Simulation summary

[r²SCAN+rVV10] a-(La2O3)0.667(TiO2)0.333 (remark: a learned potential made the glass): Cahill–Pohl κ_min at 300 K = 0.75 W/(m K), Cahill-Pohl minimum thermal conductivity at high temperature = 0.81 W/(m K), longitudinal sound speed cL = 4.64 km/s, shear sound velocity = 2.30 km/s
[r2SCAN] a-Ca10Mg10Si20O60 (at.%) (remark: a learned potential made the glass): static relative permittivity = 7.65, optical dielectric constant = 2.61
[r²SCAN+rVV10] a-Ge17Te64Se19 (remark: a learned potential made the glass): mass density = 5.23 g/cc
[r2SCAN] a-(SiO2)0.857(Al2O3)0.091(La2O3)0.051 (remark: a learned potential made the glass): energy of formation (E_form) = -3.019 eV atom⁻¹
[r²SCAN+rVV10] a-(SiO2)0.77(SrO)0.14(MgO)0.09 (remark: a learned potential made the glass; this method failed its lab check; its conductivities tend to be low): Allen-Feldman thermal conductivity at 300 K = 0.817 W/(m K), thermal diffusivity (300 K) = 0.455 mm²/s
[r²SCAN+rVV10] a-(In2O3)0.436(SnO2)0.496(Ga2O3)0.068 (remark: a learned potential made the glass; this method failed its lab check; its conductivities tend to be low): thermal conductivity (Allen-Feldman, 600 K) = 0.894 W/(m K)
[r2SCAN] a-Y0.71Si0.29O1.525N0.08 (remark: a learned potential made the glass): static dielectric constant ε0 = 15.248
[r²SCAN+rVV10] amorphous Ti66W22Nb12 oxide (remark: a learned potential made the glass): harmonic phonon specific heat at 500 K = 0.598 J g⁻¹ K⁻¹, harmonic phonon specific heat at 600 K = 0.621 J g⁻¹ K⁻¹
[r²SCAN+rVV10] a-(Al2O3)0.258(MgO)0.34(HfO2)0.226(SiO2)0.176 (remark: a learned potential made the glass; this method failed its lab check; its conductivities tend to be low): thermal conductivity (Allen-Feldman, 600 K) = 1.22 W/(m K)
[HSE06] a-La18.18Hf18.18O63.64 (at.%), Nb_Hf defect (remark: this method missed its lab check; a learned potential made the glass): standard deviation over sites of the vertical charge transition level above the VBM, charge +1 to 0 = 0.08 eV, standard deviation over sites of the vertical charge transition level above the VBM, charge 0 to +1 = 0.15 eV, standard deviation over sites of the vertical charge transition level above the VBM, charge -1 to 0 = 0.22 eV
[HSE06] a-Al28.57Mg14.29O57.14 (at.%), Sb_Al defect, average over sites (remark: this method failed its lab check; a learned potential made the glass): Anderson effective correlation energy U for the +1 charge state = -0.82 eV, Anderson effective correlation energy U for the 0 charge state = 3.00 eV
[r²SCAN+rVV10] a-(ZnO)0.75(In2O3)0.087(MgO)0.163 (remark: a learned potential made the glass): mass density = 5.490 g/cc, tensile modulus = 97.015 GPa, average cation coordination = 4.379, bond length (mean) = 2.022 Å, formation energy relative to the pure elements = -1.755 eV atom⁻¹